| crystal | space group | case | functional | remark | result |
|---|---|---|---|---|---|
| monoclinic HfO2 | P21/c | W on Hf's site, net spin 0 μB at charge +2 and 1 μB at charge +1 | DD-r²SCAN | such values missed their lab check | vertical emission energy for radiative electron capture at charge state +2 2.47 eV; vertical photoionisation energy for electron release from charge state +1 4.39 eV |
| zinc blende Si$_{0.5}$Ge$_{0.5}$ | - | silicon vacancy (VSi), atomically ordered alloy, net magnetization 1 μB/cell (q = +1), 0 μB/cell (q = 0) | DFT-HSE06 | the spin is unsure; a lower electronic state was found; such energies were too low in their lab check | vertical emission energy for radiative electron capture at charge state +1 0.77 eV; vertical optical ionization energy, hole to the valence band, initial charge state +1 0.32 eV |
| alpha-quartz SiO$_{2}$ | - | cadmium substituting for silicon (CdSi), net magnetization 0 μB (q = 0), 1 μB (q = -1) | DFT-r2SCAN | it has rearranged away from the named sites; a lower electronic state was found; such energies were too low in their lab check | vertical emission energy for radiative electron capture at charge state 0 0.31 eV; vertical photoionisation energy for electron release from charge state -1 6.22 eV; vertical PL energy, valence band hole captured by the defect at q = -1 0.39 eV; vertical optical ionization energy, hole to the valence band, initial charge state 0 6.30 eV |
| monoclinic ZrO$_{2}$ | - | silicon substituting for zirconium (SiZr), spin-polarized, total moment 1 μB at charge state +1 and 0 μB at charge state 0, not the lowest-energy structure but a metastable one at charge state 0 | DD-r²SCAN | it has rearranged away from the named sites; such values missed their lab check | vertical emission energy for radiative electron capture at charge state +1 2.98 eV; vertical photoionisation energy for electron release from charge state 0 5.90 eV |
| 4H-SiC | P63mc | Be on C's site, on the quasi-cubic site of C, net spin 3 μB at charge +1 and 2 μB at charge 0 | HISS | one charge is never the lowest (negative U); the same atoms are lower as another defect; the spin is unsure; such values missed their lab check | vertical emission energy for radiative electron capture at charge state +1 1.74 eV; vertical photoionisation energy for electron release from charge state 0 2.75 eV; vertical PL energy, valence band hole captured by the defect at q = 0 0.93 eV; vertical optical ionization energy, hole to the valence band, initial charge state +1 1.94 eV |
| diamond cubic Si | Fd-3m | Pt on Si's site, net spin 0 μB at charge +2 and 1 μB at charge +1 | DD-r²SCAN | such values missed their lab check | vertical emission energy for radiative electron capture at charge state +2 0.99 eV; vertical optical ionization energy, hole to the valence band, initial charge state +2 0.16 eV |
| wurtzite GaN | P6$_{3}$mc | rhodium substituting for gallium (RhGa), net magnetization 1 μB (q = +1), 2 μB (q = 0) | HISS | such values missed their lab check | vertical emission energy for radiative electron capture at charge state +1 1.81 eV; vertical photoionisation energy for electron release from charge state 0 3.17 eV; vertical PL energy, valence band hole captured by the defect at q = 0 0.88 eV; vertical optical ionization energy, hole to the valence band, initial charge state +1 2.25 eV |
| beta-Si3N4 | P63/m | Re on Si's site, net spin 1 μB at charge -4 and 2 μB at charge -5, in a metastable form at charge -4 | DD-r²SCAN | one charge is never the lowest (negative U); a lower electronic state was found; an unsure charge correction; such values missed their lab check | vertical emission energy for radiative electron capture at charge state -4 1.37 eV; vertical photoionisation energy for electron release from charge state -5 2.64 eV; vertical PL energy, valence band hole captured by the defect at q = -5 4.31 eV; vertical optical ionization energy, hole to the valence band, initial charge state -4 5.58 eV |